Simulation summary

Within DFT (r2SCAN), a sheet of Sn3ZnO4 (space group Amm2) (2 layers) is found to have a calculated band gap of 1.63 eV.
The (100) face of GaBaLiP2 (space group C2/m) (d_slab = 16.2 Å) was studied in HSE12, where its calculated band gap equals 1.40 eV.